Relaxed structures from a DFT study of Si on Ga's site near the interface of amorphous Al2O3 on amorphous InGaZnO4

They can include metastable forms and reference structures, such as a clean host or a free molecule. Learned potentials proposed many of the starting structures, and made any amorphous part.

A periodic cell (Al52Ga19In20O158SiZn20, charge +1), relaxed in r2SCAN:
270
Lattice="11 0 0 0 11 0 0 0 25.6374" pbc="T T T"
O 7.59 9.407 0.218
Si 8.484 4.238 0.294
O 0.309 9.886 0.287
In 2.616 3.898 0.508
Zn 3.462 0.486 0.688
O 5.734 7.131 0.695
Zn 6.921 0.138 0.765
O 5.68 3.163 1.128
O 8.985 5.59 1.064
In 3.623 7.503 1.098
O 1.45 7.716 1.14
In 9.431 9.063 1.058
Ga 5.674 5.242 1.157
In 0.058 6.173 1.214
O 8.875 3.097 1.401
O 3.821 5.365 1.359
Zn 10.886 2.89 1.587
O 3.335 9.765 1.609
O 0.142 0.995 1.7
O 2.953 2.142 1.652
Zn 1.468 9.594 1.889
O 0.823 4.44 2.216
O 5.756 0.24 2.364
Ga 5.807 2.085 2.549
O 8.743 10.559 2.465
O 9.68 7.573 2.58
O 6.416 5.5 2.898
Ga 10.304 0.262 3.141
Zn 8.457 5.946 3.05
O 4.32 7.678 3.113
Zn 8.816 2.947 3.431
Ga 2.842 2.018 3.467
O 0.402 9.744 3.524
In 4.274 9.864 3.506
O 7.233 2.013 3.692
O 1.061 6.712 3.68
O 4.611 2.651 3.883
Zn 4.989 4.674 4.019
Ga 1.306 4.86 3.988
Ga 10.765 7.989 4.017
O 2.894 0.34 4.145
O 9.35 4.573 4.226
In 7.366 10.897 4.151
Zn 2.884 7.094 4.288
In 6.024 7.311 4.342
O 1.634 3.001 4.395
O 10.06 1.505 4.466
O 6.016 9.375 4.512
O 3.192 5.167 4.568
O 7.935 6.875 5.002
O 2.945 8.814 5.135
Zn 1.613 10.196 5.073
O 6.188 4.177 5.532
O 8.787 10.068 5.486
Ga 5.639 2.405 5.55
Zn 0.097 2.948 5.668
O 10.664 8.124 5.808
O 6.573 0.905 5.92
O 0.818 4.918 5.895
In 8.295 4.943 5.984
O 5.031 6.799 6.143
In 2.752 4.051 6.4
In 9.74 0.578 6.509
O 4.076 2.314 6.593
In 8.672 8.241 6.623
O 0.808 10.761 6.744
Zn 0.281 6.53 6.785
O 9.653 2.674 7.002
In 3.864 8.29 6.954
Zn 2.677 0.928 7.139
O 1.439 2.542 7.198
O 4.123 10.395 7.316
Zn 5.639 5.393 7.404
O 9.39 6.288 7.392
O 1.729 7.681 7.63
In 6.328 10.826 7.663
O 7.404 4.449 7.812
O 7.013 8.809 7.784
Ga 0.787 9.294 7.91
O 3.98 4.504 8.024
O 8.406 0.423 8.159
In 8.053 2.568 8.534
O 6.04 1.885 8.629
Ga 4.373 2.717 8.57
O 10.089 9.041 8.629
In 0.217 3.076 8.83
Zn 8.511 5.534 9.046
O 3.299 1.171 9.115
O 4.18 8.323 9.057
Ga 3.854 10.216 9.232
O 5.918 6.118 9.282
O 1.931 9.77 9.351
O 10.914 1.119 9.504
Zn 2.241 7.598 9.598
O 9.414 3.826 9.658
In 6.297 8.156 9.662
O 5.683 10.394 9.803
O 1.674 3.93 10.015
In 9.327 10.95 10.032
Zn 1.613 0.529 10.102
O 8.304 7.087 10.238
Ga 9.975 7.921 10.168
O 4.519 3.426 10.388
Ga 4.691 5.29 10.357
O 0.474 6.934 10.392
Zn 6.081 1.27 10.548
O 8.031 1.539 10.585
O 3.199 6.407 10.772
Ga 2.857 3.032 11.199
O 9.746 9.387 11.33
In 1.183 5.342 11.624
O 2.158 1.42 11.672
In 9.174 2.861 11.742
O 3.404 9.355 11.794
O 5.438 5.926 12.028
Zn 7.535 6.3 11.986
Ga 4.237 7.509 11.969
O 5.915 8.48 11.959
O 5.203 1.221 12.231
O 10.961 3.661 12.277
O 8.125 4.556 12.406
Zn 5.012 10.323 12.388
O 2.818 4.244 12.556
O 10.095 1.046 12.729
Ga 0.913 1.284 13.001
Ga 9.807 8.976 13.149
O 8.327 7.761 13.242
Ga 2.298 9.112 13.283
Zn 4.345 4.9 13.436
O 0.554 8.291 13.42
O 3.26 7.358 13.497
Ga 5.927 2.043 13.669
O 7.783 2.188 13.738
O 0.55 5.633 13.655
Ga 6.709 8.444 13.772
O 1.559 10.767 13.834
O 5.872 3.847 14.022
Al 0.068 3.997 14.073
Al 7.751 4.064 14.058
O 6.265 10.197 14.054
O 0.961 2.483 14.347
Al 0.654 7.008 14.664
O 9.514 9.951 14.664
In 9.314 1.08 14.775
O 9.435 3.778 14.848
O 7.489 5.586 15.043
O 3.151 9.26 15.073
O 5.746 7.61 15.216
O 4.133 5.709 15.344
Al 3.66 7.527 15.312
O 5.318 1.455 15.356
Al 1.978 10.482 15.554
O 1.994 6.791 15.749
O 10.246 7.271 15.674
Al 6.191 10.94 15.654
O 3.083 3.413 15.82
Al 5.838 5.697 15.81
Al 8.672 6.516 16.034
Al 1.429 2.525 16.078
O 0.675 4.271 16.056
Al 2.458 5.058 16.083
O 7.821 0.351 16.213
Al 9.863 9.01 16.176
O 2.285 1.004 16.295
O 0.554 9.692 16.315
Al 4.617 2.777 16.387
O 8.187 8.252 16.355
O 10.551 1.876 16.509
Al 9.838 3.586 16.664
O 5.762 4.111 16.761
O 5.56 9.761 16.793
Al 6.52 8.215 16.922
O 8.961 5.171 17.195
O 8.091 2.84 17.263
O 3.979 7.68 17.295
O 6.652 6.384 17.372
Al 7.289 4.362 17.613
O 2.806 10.208 17.746
Al 7.9 1.177 17.767
O 4.337 1.967 17.918
O 2.51 5.205 17.866
Al 4.237 9.318 17.862
Al 1.074 9.622 18.006
Al 2.686 1.079 18.128
O 1.569 2.581 18.054
Al 2.741 6.879 18.312
O 10.161 9.124 18.372
O 10.357 3.541 18.491
O 1.386 7.976 18.498
Al 10.895 1.784 18.59
O 6.499 0.544 18.662
O 9.32 0.822 18.746
Al 1.167 4.285 18.685
O 6.722 8.496 18.715
O 0.879 0.193 18.808
O 0.165 5.774 18.977
Al 7.217 6.791 19.142
Al 9.47 5.072 19.176
Al 10.711 7.494 19.166
O 7.494 4.781 19.329
O 8.968 6.877 19.287
Al 5.154 1.551 19.462
Al 9.498 10.289 19.591
O 4.573 9.367 19.665
Al 6.398 9.98 19.788
O 3.388 0.945 19.89
O 3.464 6.715 19.928
O 0.425 1.889 20.404
O 1.833 4.177 20.41
O 5.992 6.403 20.397
O 6.04 2.843 20.454
O 8.025 10.114 20.483
Al 0.982 0.189 20.68
Al 4.842 7.755 20.739
Al 6.229 4.653 20.832
O 5.626 0.392 20.914
O 9.774 4.755 20.907
O 0.119 7.661 20.895
O 2.132 9.775 20.858
Al 3.788 10.538 20.929
Al 2.928 5.436 21.039
O 10.467 10.333 21.025
Al 1.156 2.953 21.538
O 6.181 8.792 21.486
Al 10.953 6.002 21.589
O 4.379 4.573 21.654
Al 6.605 1.733 21.8
Al 1.706 8.189 21.752
O 3.616 8.091 22.046
O 1.714 6.237 22.06
Al 7.633 9.532 22.1
O 8.285 2.271 22.412
Al 9.08 4.089 22.441
O 7.297 4.773 22.355
O 0.992 0.467 22.499
O 2.607 2.512 22.582
O 10.995 3.586 22.703
O 3.86 10.923 22.745
Al 10.64 10.2 22.82
Al 4.132 3.363 22.932
O 9.102 9.032 22.949
O 9.903 6.026 23.005
O 7.071 0.014 23.07
O 5.591 2.343 23.135
Al 2.446 0.85 23.311
O 0.815 8.851 23.268
O 5.129 6.316 23.717
Al 4.192 7.765 23.658
Al 5.332 10.724 23.732
Al 8.385 1.175 23.843
Al 6.712 5.68 23.763
Al 9.351 7.46 23.775
O 9.947 0.376 24.175
O 7.659 7.124 24.21
O 5.386 9.023 24.232
Al 0.073 3.91 24.397
O 9.265 3.968 24.51
O 4.104 3.447 24.699
O 2.865 7.965 24.767
O 2.078 0.51 24.959
Al 1.095 8.392 25.011
Al 5.669 2.429 25.057
O 5.076 0.679 25.21
O 7.403 1.689 25.2
O 1.062 5.088 25.229
O 10.338 7.653 25.238
Al 6.585 8.139 25.208
O 6.958 4.668 25.319
O 0.492 2.523 25.357
Al 0.359 0.704 25.492

A periodic cell (Al52Ga19In20O158SiZn20, charge +1), relaxed in r2SCAN:
270
Lattice="11 0 0 0 11 0 0 0 25.6374" pbc="T T T"
Si 8.344 3.794 0.13
O 7.574 9.364 0.233
O 0.294 9.858 0.242
In 2.595 3.89 0.52
Zn 3.566 0.467 0.73
O 5.715 7.139 0.691
O 8.898 5.245 0.928
Zn 6.587 10.778 0.923
Ga 5.685 5.252 1.13
In 10.938 6.065 1.09
In 3.579 7.47 1.126
O 1.385 7.634 1.113
In 9.429 9.03 1.087
O 5.766 3.201 1.17
O 8.923 2.833 1.389
O 3.827 5.348 1.355
O 3.007 2.141 1.65
Zn 10.888 2.832 1.603
O 3.315 9.698 1.611
O 0.238 0.929 1.698
Zn 1.451 9.532 1.854
O 0.819 4.409 2.173
O 5.398 0.298 2.26
O 9.652 7.4 2.495
Ga 5.738 2.074 2.558
O 8.759 10.434 2.583
Zn 8.417 5.707 2.815
O 6.396 5.521 2.895
Ga 10.342 0.225 3.121
O 4.34 7.662 3.143
Zn 8.772 2.82 3.387
Ga 2.829 1.957 3.456
O 0.369 9.637 3.482
In 4.264 9.838 3.542
O 7.146 1.89 3.714
O 1.105 6.655 3.699
O 4.578 2.636 3.908
Zn 4.974 4.677 4.026
Ga 1.279 4.799 3.963
Ga 10.733 7.849 3.951
O 2.844 0.287 4.171
O 9.234 4.506 4.155
Zn 2.915 7.048 4.336
In 6.106 7.35 4.301
O 9.984 1.5 4.359
O 1.601 2.933 4.357
O 6.138 9.438 4.374
In 7.594 10.921 4.434
O 3.165 5.111 4.573
Zn 1.558 10.056 5.026
O 7.963 6.94 5.075
O 3 8.781 5.176
Ga 5.661 2.357 5.536
O 6.175 4.144 5.518
Zn 0.031 2.711 5.61
O 10.706 8.046 5.744
O 8.917 10.144 5.844
O 0.737 4.784 5.855
In 8.261 4.986 5.915
O 6.643 0.929 6.075
O 5.084 6.761 6.091
In 2.696 3.941 6.338
O 4.073 2.235 6.56
Zn 0.304 6.438 6.708
In 8.743 8.203 6.702
O 0.965 10.632 6.784
In 3.962 8.23 6.974
Zn 2.731 0.805 7.073
O 9.687 2.479 7.112
In 9.929 0.358 7.188
O 1.427 2.423 7.155
Zn 5.62 5.315 7.357
O 9.43 6.223 7.376
O 4.205 10.32 7.377
O 1.825 7.519 7.599
O 7.427 4.422 7.765
O 6.995 8.768 7.804
In 6.359 10.804 7.798
Ga 0.904 9.114 7.868
O 3.935 4.449 7.962
In 8.008 2.554 8.538
Ga 4.311 2.671 8.512
O 10.165 8.91 8.472
O 8.325 0.347 8.559
O 5.992 1.887 8.646
In 0.206 3.052 8.755
Zn 8.515 5.53 9.001
O 3.269 1.119 9.08
O 4.212 8.25 9.097
O 10.837 0.985 9.303
O 5.917 6.038 9.261
Ga 3.853 10.143 9.289
O 1.949 9.671 9.356
O 9.433 3.842 9.636
Zn 2.254 7.5 9.583
In 6.316 8.089 9.656
Zn 1.565 0.487 9.958
O 1.616 3.914 9.996
O 5.626 10.399 9.95
Ga 9.977 7.962 10.099
O 8.311 7.089 10.209
Ga 4.689 5.24 10.348
O 4.472 3.377 10.363
O 0.459 6.944 10.398
In 9.285 0.229 10.536
Zn 5.944 1.425 10.569
O 7.88 1.8 10.706
O 3.182 6.337 10.789
Ga 2.804 3.01 11.162
O 9.736 9.37 11.323
O 2.06 1.395 11.553
In 1.182 5.348 11.622
In 9.141 3.101 11.699
O 3.443 9.319 11.762
O 5.414 5.88 12.017
Zn 7.501 6.394 11.983
Ga 4.241 7.469 11.966
O 5.954 8.404 11.985
Zn 5.104 10.297 12.244
O 5.156 1.219 12.281
O 10.975 3.658 12.304
O 10.055 1.02 12.471
O 8.123 4.691 12.483
O 2.784 4.177 12.565
Ga 0.865 1.267 12.911
Ga 9.827 8.949 13.144
Ga 2.322 9.118 13.244
O 8.34 7.777 13.282
Zn 4.33 4.845 13.428
O 0.573 8.294 13.41
O 3.256 7.359 13.49
O 0.543 5.64 13.65
Ga 5.956 2.022 13.679
O 7.819 2.215 13.758
Ga 6.719 8.463 13.809
O 1.544 10.773 13.768
O 5.877 3.829 14.02
O 6.308 10.223 14.044
Al 0.061 4.007 14.103
Al 7.733 4.099 14.096
O 0.777 2.366 14.348
O 9.553 10.006 14.625
Al 0.662 7.019 14.656
In 9.332 1.119 14.78
O 9.42 3.82 14.873
O 3.134 9.277 15.047
O 7.464 5.613 15.073
O 5.733 7.634 15.231
O 4.131 5.717 15.325
Al 3.653 7.546 15.303
O 5.349 1.467 15.375
Al 1.955 10.503 15.495
O 1.996 6.798 15.744
O 10.246 7.306 15.657
Al 6.216 10.95 15.655
O 3.075 3.402 15.764
Al 5.821 5.743 15.836
O 0.696 4.263 15.988
Al 8.676 6.545 16.026
Al 1.407 2.515 16.059
Al 2.471 5.06 16.056
O 7.849 0.362 16.222
Al 9.865 9.05 16.16
O 2.269 1.003 16.272
O 8.186 8.287 16.33
O 0.554 9.723 16.3
Al 4.618 2.796 16.369
O 10.526 1.893 16.534
Al 9.804 3.596 16.681
O 5.746 4.146 16.769
O 5.566 9.782 16.792
Al 6.53 8.247 16.935
O 8.958 5.2 17.194
O 8.075 2.87 17.271
O 3.98 7.706 17.285
O 6.646 6.424 17.388
Al 7.276 4.399 17.619
Al 7.907 1.2 17.774
O 2.526 5.216 17.837
O 2.819 10.236 17.758
O 4.325 1.99 17.9
Al 4.245 9.342 17.868
O 1.57 2.6 18.029
Al 1.086 9.653 17.992
Al 2.688 1.093 18.118
Al 2.746 6.895 18.3
O 10.171 9.157 18.363
O 10.366 3.567 18.483
O 1.399 8.007 18.48
Al 10.901 1.807 18.598
O 6.498 0.574 18.654
Al 1.183 4.31 18.67
O 6.749 8.54 18.721
O 0.884 0.216 18.808
O 9.323 0.853 18.761
O 0.18 5.803 18.914
Al 10.73 7.52 19.149
Al 9.486 5.113 19.158
Al 7.233 6.832 19.151
O 7.499 4.828 19.328
O 8.986 6.914 19.27
Al 5.149 1.585 19.446
Al 9.514 10.315 19.597
O 4.594 9.401 19.671
Al 6.414 10.022 19.798
O 3.404 0.972 19.886
O 3.476 6.751 19.919
O 0.457 1.912 20.403
O 6.024 2.897 20.409
O 1.868 4.212 20.38
O 6.003 6.457 20.402
O 8.04 10.154 20.492
Al 0.994 0.211 20.693
Al 6.232 4.697 20.814
Al 4.856 7.801 20.755
O 5.654 0.44 20.917
O 9.805 4.794 20.878
O 0.14 7.67 20.877
O 2.147 9.809 20.861
Al 3.804 10.572 20.939
Al 2.947 5.476 21.036
O 10.481 10.355 21.035
Al 1.205 2.988 21.511
O 6.19 8.859 21.513
Al 10.976 6.017 21.599
O 4.389 4.616 21.665
Al 1.71 8.216 21.748
Al 6.621 1.81 21.755
O 3.617 8.143 22.043
O 1.734 6.267 22.058
Al 7.651 9.604 22.12
O 8.318 2.313 22.288
O 7.304 4.805 22.313
Al 9.1 4.134 22.413
O 1.013 0.472 22.522
O 2.628 2.522 22.569
O 0.063 3.65 22.654
Al 10.644 10.222 22.837
O 3.898 10.969 22.757
Al 4.137 3.388 22.927
O 9.888 6.043 22.98
O 9.105 9.061 22.961
O 7.133 0.099 23.118
O 5.599 2.381 23.099
Al 2.469 0.869 23.328
O 0.803 8.844 23.264
Al 6.701 5.691 23.726
O 5.155 6.423 23.691
Al 4.183 7.845 23.665
Al 5.393 10.809 23.719
Al 8.449 1.33 23.793
Al 9.332 7.469 23.753
O 9.955 0.438 24.165
O 7.655 7.125 24.189
O 5.386 9.103 24.254
Al 0.095 3.868 24.365
O 9.297 3.882 24.388
O 4.107 3.471 24.697
O 2.857 7.981 24.777
O 2.16 0.501 24.985
Al 5.733 2.595 25.037
Al 1.076 8.352 25.006
O 7.56 2.222 25.06
O 5.282 0.761 25.224
O 6.844 4.607 25.196
O 1.07 5.07 25.173
O 10.289 7.631 25.232
Al 6.556 8.105 25.165
O 0.54 2.502 25.349
Al 0.419 0.685 25.496

A periodic cell (Al52Ga19In20O158SiZn20, charge +1), relaxed in r2SCAN:
270
Lattice="11 0 0 0 11 0 0 0 25.6374" pbc="T T T"
O 0.212 9.851 0.127
O 7.588 9.232 0.447
In 2.605 3.891 0.542
O 5.654 7.118 0.633
Zn 3.638 0.452 0.693
O 5.817 3.261 1.131
O 8.841 4.497 1.138
Ga 5.615 5.278 1.142
In 3.553 7.543 1.119
O 1.39 7.746 1.101
In 9.519 8.906 1.103
In 0.152 6.091 1.183
O 3.769 5.393 1.385
O 3.096 2.162 1.618
O 3.297 9.703 1.594
Zn 10.78 2.883 1.665
O 0.615 0.713 1.774
Zn 1.414 9.806 1.849
Zn 6.889 10.232 1.907
O 9.301 1.877 2.143
O 5.349 0.296 2.171
O 0.876 4.365 2.164
O 9.657 7.158 2.447
Ga 5.714 2.054 2.491
O 8.762 10.224 2.683
O 6.399 5.53 2.883
Zn 8.406 5.506 2.853
Ga 10.214 0.43 2.976
O 4.348 7.667 3.144
Ga 2.794 1.923 3.404
O 0.278 9.554 3.442
In 4.218 9.841 3.531
O 1.118 6.604 3.608
Zn 8.725 2.697 3.749
O 7.015 1.827 3.816
O 4.549 2.636 3.854
Ga 10.735 7.799 3.92
O 6.295 9.433 3.914
Ga 1.322 4.767 3.972
Zn 4.997 4.641 4.051
O 2.826 0.282 4.194
O 1.547 2.89 4.307
O 9.252 4.425 4.262
Zn 2.915 7.038 4.31
In 6.128 7.337 4.282
O 3.183 5.093 4.575
In 7.695 10.888 4.595
O 9.971 1.183 4.715
Zn 1.458 10.02 4.949
O 7.934 6.893 5.147
O 2.976 8.778 5.153
Ga 5.679 2.291 5.46
O 6.206 4.091 5.517
Zn 0.058 2.717 5.632
O 10.682 7.944 5.716
O 0.788 4.774 5.853
In 8.266 4.954 6.002
O 8.841 10.012 6.012
O 6.595 0.839 6.111
O 5.084 6.778 6.078
In 2.728 3.911 6.343
O 4.096 2.21 6.526
Zn 0.333 6.409 6.733
In 8.765 8.105 6.8
O 0.966 10.597 6.755
In 9.953 0.428 7.037
Zn 2.756 0.768 7.016
In 3.91 8.207 6.979
O 1.441 2.403 7.148
O 9.683 2.576 7.122
Zn 5.617 5.333 7.372
O 9.472 6.146 7.437
O 4.224 10.288 7.36
O 1.821 7.522 7.611
O 7.393 4.421 7.828
O 7.002 8.72 7.87
Ga 0.891 9.124 7.888
In 6.41 10.762 7.864
O 3.957 4.423 7.953
O 8.389 0.373 8.511
Ga 4.342 2.644 8.488
O 10.174 8.839 8.501
In 8.02 2.548 8.569
O 6.012 1.859 8.657
In 0.214 3.061 8.756
O 3.288 1.105 9.047
Zn 8.515 5.497 9.067
O 4.196 8.244 9.104
O 10.868 0.998 9.27
O 5.899 6.038 9.28
Ga 3.856 10.14 9.268
O 1.949 9.677 9.36
Zn 2.259 7.514 9.61
O 9.44 3.82 9.675
In 6.296 8.069 9.704
Zn 1.586 0.51 9.933
O 1.631 3.917 9.991
O 5.622 10.39 9.964
Ga 9.985 7.932 10.135
O 8.318 7.063 10.245
O 4.488 3.365 10.355
Ga 4.695 5.226 10.375
O 0.48 6.938 10.43
In 9.328 0.216 10.483
Zn 5.951 1.426 10.581
O 7.891 1.759 10.711
O 3.19 6.327 10.803
Ga 2.821 3.009 11.152
O 9.737 9.367 11.323
O 2.081 1.395 11.542
In 1.195 5.339 11.63
In 9.148 3.061 11.725
O 3.445 9.312 11.763
O 5.42 5.878 12.04
Zn 7.515 6.383 12.013
Ga 4.237 7.463 11.982
O 5.952 8.404 11.993
Zn 5.095 10.3 12.242
O 5.152 1.222 12.285
O 10.985 3.657 12.31
O 10.074 1.019 12.442
O 8.129 4.671 12.479
O 2.798 4.165 12.565
Ga 0.875 1.285 12.893
Ga 9.831 8.966 13.145
Ga 2.319 9.127 13.24
O 8.348 7.784 13.293
Zn 4.334 4.835 13.442
O 0.573 8.307 13.414
O 3.243 7.364 13.498
Ga 5.97 2.018 13.676
O 0.553 5.649 13.656
O 7.836 2.213 13.755
Ga 6.728 8.479 13.807
O 1.551 10.79 13.753
O 5.886 3.823 14.024
O 6.319 10.24 14.039
Al 0.067 4.015 14.103
Al 7.737 4.101 14.096
O 0.763 2.361 14.351
O 9.558 10.024 14.623
Al 0.668 7.032 14.659
In 9.354 1.13 14.783
O 9.424 3.831 14.869
O 3.137 9.295 15.041
O 7.466 5.627 15.061
O 5.734 7.653 15.223
O 4.136 5.734 15.321
Al 3.655 7.565 15.302
O 5.361 1.479 15.374
Al 1.962 10.527 15.477
O 3.082 3.418 15.749
O 10.256 7.327 15.664
Al 6.231 10.966 15.65
Al 5.825 5.771 15.83
O 2 6.813 15.752
O 0.704 4.275 15.981
Al 8.678 6.569 16.006
Al 1.414 2.529 16.055
Al 2.479 5.075 16.051
O 7.862 0.377 16.222
Al 9.871 9.075 16.165
O 2.28 1.022 16.265
O 8.188 8.309 16.311
O 0.56 9.758 16.287
Al 4.628 2.815 16.357
O 10.532 1.909 16.539
Al 9.808 3.612 16.672
O 5.749 4.171 16.762
O 5.57 9.803 16.782
Al 6.536 8.274 16.925
O 8.962 5.222 17.176
O 8.079 2.891 17.26
O 3.987 7.732 17.276
O 6.652 6.453 17.375
Al 7.282 4.421 17.602
Al 7.911 1.222 17.769
O 2.539 5.234 17.833
O 2.829 10.264 17.76
O 4.33 2.015 17.889
Al 4.252 9.367 17.862
O 1.578 2.624 18.021
Al 1.096 9.692 17.976
Al 2.696 1.119 18.113
Al 2.74 6.923 18.275
O 10.161 9.194 18.336
O 1.395 8.037 18.434
O 10.373 3.594 18.464
O 6.5 0.595 18.646
Al 10.902 1.832 18.587
Al 1.187 4.332 18.657
O 6.768 8.578 18.708
O 0.883 0.249 18.796
O 9.321 0.883 18.764
O 0.189 5.836 18.882
Al 9.496 5.143 19.12
Al 7.239 6.868 19.131
Al 10.732 7.555 19.1
O 8.993 6.939 19.246
O 7.503 4.86 19.305
Al 5.151 1.607 19.435
Al 9.511 10.341 19.594
O 4.608 9.435 19.663
Al 6.42 10.054 19.794
O 3.414 0.996 19.88
O 3.458 6.801 19.904
O 0.456 1.945 20.393
O 6.018 2.934 20.377
O 1.849 4.247 20.375
O 5.989 6.495 20.357
O 8.041 10.183 20.501
Al 0.991 0.246 20.683
Al 4.85 7.836 20.747
Al 6.215 4.732 20.755
O 9.847 4.803 20.829
O 0.152 7.725 20.819
O 2.138 9.846 20.825
O 5.667 0.484 20.918
Al 3.8 10.591 20.938
Al 2.932 5.517 21.006
O 10.479 10.39 21.029
Al 1.194 3.02 21.512
Al 10.981 6.079 21.531
O 6.19 8.88 21.516
O 4.377 4.653 21.61
Al 6.6 1.874 21.743
Al 1.704 8.263 21.713
O 1.727 6.315 22.03
O 3.604 8.23 22.014
Al 7.638 9.641 22.131
O 7.307 4.876 22.227
O 8.294 2.353 22.295
Al 9.095 4.201 22.344
O 1.031 0.498 22.508
O 2.632 2.565 22.562
O 0.047 3.647 22.672
O 3.904 10.988 22.75
Al 10.643 10.263 22.832
Al 4.123 3.467 22.905
O 9.862 6.128 22.87
O 9.095 9.104 22.974
O 5.623 2.518 23.088
O 7.113 0.131 23.152
O 0.785 8.86 23.234
Al 2.483 0.906 23.321
O 5.113 6.49 23.545
Al 6.662 5.808 23.585
Al 4.173 7.92 23.634
Al 9.336 7.503 23.731
Al 8.433 1.325 23.77
Al 5.379 10.836 23.77
O 9.935 0.467 24.114
O 7.644 7.176 24.174
O 9.226 4.093 24.261
O 5.391 9.133 24.284
Al 0.024 3.866 24.38
O 4.08 3.581 24.677
O 2.846 8.007 24.746
O 2.133 0.606 24.983
Al 5.633 2.615 25.009
Al 1.073 8.38 24.976
O 5.144 0.902 25.125
O 7.625 2.324 25.091
O 6.763 4.737 25.058
O 1.055 5.021 25.191
O 10.306 7.519 25.228
Al 6.557 8.142 25.202
O 0.247 2.489 25.425
Al 0.412 0.691 25.524
Si 8.139 3.882 25.459
